{"compound": "Ta2ZrC3", "space_group": "C2/m", "system": "ordered C2/m structure", "method": "PBEsol", "remark": "doubtful: it includes the strain energy of another functional's geometry", "energy relative to the Immm order [meV/atom]": -9.750}